First-principles data

compound  symmetry  system  method  IP [eV]
Rb$_{4}$GaI$_{5}$  I4  (100)-oriented surface, 11.2 Å thick  SG4  4.83
RbSnInCl$_{6}$  P312  (11$\bar{2}$0)-oriented surface, 10.6 Å thick  MS1  6.85